## Si-terminated HfSi(210) (lattice constants b < c < a) with adsorbed SiBr3I
RPBE//rev-vdW-DF2 results
remark: the same calculation in rev-vdW-DF2 missed its lab check; an adsorbate has partly split; a pose with a barely broken bond is lower; some starts fell apart, so it may be short-lived
adsorption energy E_ads (negative = bound): -1.16 eV
formation energy relative to HBr(g), SiH4(g), HI(g) and H2(g): -3.71 eV

## Si2H6 adsorbed on the CO-precovered Si-terminated NiSi2(111) surface (7.8 CO/nm²), 1.15 nm² cell
r²SCAN+rVV10//rev-vdW-DF2 results
remark: the same calculation in rev-vdW-DF2 missed its lab check on clean surfaces; the surface itself rearranges; the layer rearranges into a lower form than its reference; the layer has a lower arrangement that the search missed; the layer is metastable
adsorption energy E_ads (negative = bound): -0.50 eV
adsorption energy difference from the bare surface (positive if weaker): -0.15 eV

## Ru(dmbd)(CO)3 adsorbed on Al-terminated RuAl(100) precovered with 16.1 H per nm², 1.61 nm² cell, dmbd: 2,3-dimethylbutadiene
r²SCAN+rVV10//rev-vdW-DF2 results
remark: the same calculation in rev-vdW-DF2 missed its lab check on clean surfaces
adsorption energy E_ads (negative = bound): -2.81 eV
adsorption energy difference from the bare surface (positive if weaker): -1.57 eV

## CoH(PF3)4 adsorbed on the CH3-precovered (5.1 nm⁻²), Co/Si-terminated CoSi(100) surface, 1.56 nm² cell
rev-vdW-DF2 results
remark: this method missed its lab check on clean surfaces; it may split as it lands
adsorption energy E_ads (negative = bound): -0.43 eV
adsorption energy difference from the bare surface (positive if weaker): 0.29 eV